Computed values

CdHgS₂ [P-4m2, no. 115], under an applied pressure of 8 GPa; WC; theoretical minimum direct band gap 0.246 eV